Simulation summary

## amorphous SiO2 with 4.1 OH/nm², reaction O-H* + O-Zr(C5H5)(NMe2)2* → (O)2Zr(C5H5)(NMe2)* + HNMe2 (later ligand exchange; following O-H* + ZrCp(NMe2)3 → O-Zr(C5H5)(NMe2)2* + HNMe2; the grafted Zr is bonded to one O of the surface), 1.45 nm² cell
rev-vdW-DF2//r2SCAN+rVV10 results
remark: r2SCAN+rVV10 missed its lab check on barriers; one patch of a glass that a learned potential made
ΔE‡: 0.38 eV
reverse activation energy from the adsorbed products: 0.74 eV
effective energy barrier including the desorption step (largest climb from any state to any later state): 0.50 eV

## Si(001)-(2×1)-H surface, reaction H* + H* → H2(g) (recombinative desorption; both atoms leave one Si atom) with both atoms from the first of two neighbouring top atoms that aren't dimerised (SiH-H and SiH-H), 2.36 nm² cell
ωB97M-V//r2SCAN+rVV10 with a CCSD(T) cluster correction results
remark: r2SCAN+rVV10 missed its lab check on barriers
ΔE‡: 2.12 eV
reverse activation energy from the adsorbed products: 0.00 eV